DFT results

* Br4 Cl2 Np1 Rb2 [No. 12]: r2SCAN+rVV10 volume 33.1 Å³ per atom
* Bi1 Nb1 O4 [No. 36]: r2SCAN electrons per atom (filled shells, O 2p) 4.9, band centre from the valence band top (filled shells, O 2p) -2.51 eV
* Bi2MnIrO8 [Cmmm]: r2SCAN+U bulk modulus 129 GPa
* Ce3(BO3)2Cl3 [P63/m]: r2SCAN+U bulk modulus 67 GPa
* In1 Pd5 Se2 [No. 139]: r2SCAN+rVV10 mean Bader charge (Pd) -0.12 e, mean Bader charge (In) 0.85 e, mean Bader charge (Se) -0.12 e
* Ni1 Ru1 Sn4 [No. 140]: r2SCAN unscreened plasma energy of free electrons 3.99 eV, least unscreened plasma energy over polarisations 3.37 eV, lowest plasmon 15.33 eV, sunlight absorbed by an opaque piece 45 %, daylight through a 10 nm film 23 %, width of hyperbolic range 0.00 eV
* Cs3NdCl6 [Pbcm]: r2SCAN+rVV10 electrons per atom (filled shells, Cs 5p) 6.0, band centre from the valence band top (filled shells, Cs 5p) -5.88 eV, electrons per atom (filled shells, Nd 5d) 1.6, electrons per atom (filled shells, Cl 3p) 5.6, band centre from the valence band top (filled shells, Cl 3p) -0.86 eV
* Al1 Bi2 Ti4 [No. 140]: r2SCAN (remark: metallic, and in good metals electrons carry most of the heat) bulk over shear modulus 1.63, longitudinal sound speed 4.53 km/s, transverse sound speed 2.63 km/s, mean sound speed 2.92 km/s, Debye temperature 318 K, minimum lattice thermal conductivity 0.73 W/(m K)
* Ba1 In6 Pd6 [No. 71]: r2SCAN nearest neighbours (Pd–In) 2.78 Å, nearest neighbours (Pd–Pd) 2.83 Å, nearest neighbours (In–In) 2.90 Å, nearest neighbours (Ba–In) 3.19 Å
* Cr1 Mg3 N3 [No. 63]: r2SCAN electron density of states mass 2.0 m_e, effective density of conduction states at 300 K 6.9e+19 per cm³, distance to the next conduction band of its spin 0.22 eV, hole mass 2.3 m_e, hole density of states mass 3.4 m_e, effective density of valence states at 300 K 1.6e+20 per cm³
* Cr1 H8 Mg3 [No. 19]: r2SCAN formation energy -0.22 eV per atom
* ZnAlSn2As4 [I-42m]: r2SCAN+rVV10 absorption of a small sphere in water (400 to 700 nm) 6.0 μm²/μm³, absorption of a small sphere in water (700 to 1350 nm) 11 μm²/μm³